According to GGA-PBEsol, α-PbO2-type TiO2 with 4 Al for Ti and 2 O vacancies in 12 formula units (one SQS supercell, lattice and ions fully relaxed) (remark: the same calculation in r2SCAN+rVV10 missed its lab check; the α-PbO2-type cell is partly reconstructed; these methods wrongly put other TiO2 phases below rutile; the α-PbO2-type cell's phonons weren't tested) has an E − E_rutile of -39.8 meV per formula unit.

According to rev-vdW-DF2, the band of the rock of NH2 bonded to Al (2 modes per cell) at the reacting site before the step N-H* + SiMe3(NMe2) → N-SiMe3* + HNMe2 on NH2/H-terminated AlN(10-10) (one NH2 on each surface Al, one H on each surface N) (0.9 nm² surface cell) (remark: not checked against measurements; less sure, as it couples to atoms that were held) has an absolute IR intensity A per cell (E-field perpendicular to the surface) of 0.6 km/mol.

According to DD-PBE0, a single O2 molecule in an interstitial position in amorphous 1:1 In-Ga oxide (site: beside a void, form at q = 0: triplet O2, metal bonds: none on either O, E_C − E_F = 0 eV, reference: O2(g)) (remark: a learned potential made the glass; not checked against measurements, and a related check on crystals missed; without dispersion; one site in one model; includes a lasting rearrangement of the glass) has an E_f (q = -2) of -1.41 eV.

According to r²SCAN+rVV10, O-deficient t-ZrO2 (P42/nmc) with 3.12% of O sites vacant and uncompensated (Zr32O62 cell, energetically most favorable orientation of this phase when held to the polar phase's (111) plane at -2% equibiaxial strain) has a mean atomic charge of Zr from Bader analysis of 2.62 e and a mean atomic charge of O from Bader analysis of -1.35 e.

According to r²SCAN+rVV10, wurtzite GaN with Lu on 16.7% of the cation sites (stress-free, one quasi-random Ga40Lu8N48 cell, single domain) (remark: not checked against measurements) has an elastic constant C11 of 303 GPa, an elastic constant C12 of 136 GPa, an elastic constant C13 of 116 GPa, an elastic constant C33 of 296 GPa and an elastic constant C44 of 81 GPa.

According to r²SCAN+rVV10, the reaction O-H* + Ru(EtCp)2 → O-Ru(EtCp)* + EtCpH (Ru(EtCp)2 = bis(ethylcyclopentadienyl)ruthenium) on β-Si3N4(0001) with 6.0 OH and 6.0 NH per nm² (1.50 nm² cell) (remark: the slab has a lower form) has a Bader partial charge on the reacting H atom in the transition-state structure of 0.12 e and a Bader partial charge on the reacting Ru atom in the transition-state structure of 0.78 e.

At the DD-PBE0 on r²SCAN+rVV10 geometries level, the rutile polymorph of TiO2 (coherently strained (001) film, biaxial ε_∥ = +0.5%, I212121 symmetry) (remark: not checked against measurements; its symmetry isn't settled) shows a calculated VBM–CBM gap of 3.02 eV.

At the r²SCAN+rVV10 level, an O vacancy with added N near the interface of amorphous HfO2 on monolayer WSe2 (2.0 angstroms inside the HfO2 (amorphous) from interface 1) (remark: one site in one model; the defect moves or rebonds away from this site; includes a wider rearrangement of the stack; a lower structure may be missing; not checked against measurements) shows a binding energy (positive if bound) relative to a free N atom (Fermi level at the VBM of monolayer WSe2) of 3.86 eV, a binding energy (positive if bound) relative to a free N atom (Fermi level at mid-gap of monolayer WSe2) of 5.97 eV and a binding energy (positive if bound) relative to a free N atom (Fermi level at the CBM of monolayer WSe2) of 8.09 eV.